Calculated properties

Within r2SCAN+rVV10, a Si dangling bond (three C back-bonds) near the nitrided SiO<sub>2</sub>/4H-SiC(0001) and (000-1) interfaces (0.7 Å into the 4H-SiC from interface 1, the Si face, (0001), of 4H-SiC against nitrided SiO2, total charge 0, reaction: Si• + HCl → Si-Cl + H) (remark: one path at one site in one model; not checked against measurements) is found to have a relative energy of the initial state (zero: separated neutral dangling bond and HCl gas molecule) of 0.40 eV, a transition-state energy relative to the isolated neutral dangling bond and gas-phase HCl of 0.54 eV, a final-state energy on the reaction path, measured from the unreacted neutral dangling bond and isolated HCl of -0.07 eV and a ΔE<sub>rxn</sub> (separated reactants → separated products) of 0.00 eV.
a Si dangling bond back-bonded to three Si atoms near the HfSiO<sub>4</sub>/Si(001) interface (0.6 Å into the Si from interface 1, the upper (001) face of Si against HfSiO4, total charge 0, reaction: among the atoms of Si• + HCl, a step that breaks Cl-H and forms Si-H) was studied in RPBE (remark: one path at one site in one model; not checked against measurements), where its relative energy of the initial state (zero: separated neutral dangling bond and HCl gas molecule) equals 1.32 eV.